| Compound | Space group | System | Method | Remark | Result |
|---|---|---|---|---|---|
| orthorhombic chromium titanium zirconium nitride (CrTiZrN3) | Imm2 | (001) in-plane biaxial strain of -1% | SevenNet-0 (machine-learned potential) | - | strain energy 2.302 meV atom⁻¹; mean biaxial stress (tension positive) -3.480 GPa |
| Ba2TiSi2O8 | P4bm | -2.25% biaxial strain in the (100) plane | rigid-ion Morse (force field) | - | strain energy 6.129 meV atom⁻¹; mean biaxial stress (tension positive) -3.080 GPa |
| tetragonal GeSiS4 | I-4 | +2.4% [110] uniaxial strain | MACE-MPA-0+D3(BJ) (machine-learned potential) | - | strain energy 1.156 meV atom⁻¹; stress along the uniaxial loading direction (positive for tension) 0.659 GPa |
| TiSnS4 | - | sheet, -1.5% biaxial strain in its plane | MACE-MPA-0 (machine-learned potential) | - | strain energy 4.375 meV atom⁻¹; mean normal membrane stress (tension positive) -1.294 N/m |
| hexagonal yttrium ruthenium silicide (YRu3Si2) | P6/mmm | (10-10) in-plane biaxial strain of +3% | PBEsol | - | strain energy 28.38 meV atom⁻¹; mean biaxial stress (tension positive) 9.425 GPa |
| chalcopyrite CuInSe2 | I-42d | +1% biaxial strain in the (001) plane | PET-OMat-S+D3(BJ) (machine-learned potential) | - | strain energy 0.796 meV atom⁻¹; mean biaxial stress (tension positive) 0.509 GPa |
| indium monosulfide | - | 2D form, uniaxial Δa/a_0 = +2.4%, with a the shortest lattice vector | PBEsol | - | strain energy 3.105 meV atom⁻¹; uniaxial stress (tension positive) 1.338 N/m |
| monoclinic cadmium hafnium tin oxide (Cd4HfSnO8) | P2/m | (010) in-plane biaxial strain of -0.5% | MACE-MPA-0 (machine-learned potential) | - | strain energy 0.535 meV atom⁻¹; mean biaxial stress (tension positive) -1.295 GPa |
| rhombohedral SnMg2SiO6 | R3 | -3% [0001] uniaxial strain | MACE-MPA-0 (machine-learned potential) | - | strain energy 7.259 meV atom⁻¹; stress along the uniaxial loading direction (positive for tension) -7.583 GPa |
| trigonal chromium molybdenum nitride (CrMoN2) | P-3m1 | (0001) in-plane biaxial strain of -1% | MACE-MPA-0 (machine-learned potential) | - | strain energy 4.109 meV atom⁻¹; mean biaxial stress (tension positive) -7.245 GPa |
| rhombohedral indium gallium oxide (InGa3O6) | R3 | (0001) in-plane biaxial strain of -0.8% | PBEsol | - | strain energy 1.940 meV atom⁻¹; mean biaxial stress (tension positive) -3.432 GPa |
| cubic ZrCoBi intermetallic | F-43m | -0.75% [110] uniaxial strain | PET-OMAD-S (machine-learned potential) | - | strain energy 0.471 meV atom⁻¹; stress along the uniaxial loading direction (positive for tension) -1.090 GPa |
| monoclinic indium gallium aluminum nitride (In3Ga3Al2N8) | Cm | +3% equibiaxial strain in (100), other strain components zero | PET-MAD-S 1.6 (machine-learned potential) | - | strain energy 27.60 meV atom⁻¹; mean biaxial stress (tension positive) 10.85 GPa |
| zinc-blende InP | F-43m | -1% uniaxial strain along [110] | PBE | - | strain energy 0.701 meV atom⁻¹; stress along the uniaxial loading direction (positive for tension) -0.847 GPa |
| monoclinic tungsten molybdenum oxide (WMoO6) | P21/m | -3% [001] uniaxial strain | MACE-MPA-0 (machine-learned potential) | - | strain energy 6.186 meV atom⁻¹; stress along the uniaxial loading direction (positive for tension) -4.463 GPa |
| orthorhombic hafnium platinum silicide (HfPtSi2) | Pmn21 | (001) in-plane biaxial strain of -2.4% | PBE | doubtful | strain energy 14.87 meV atom⁻¹ |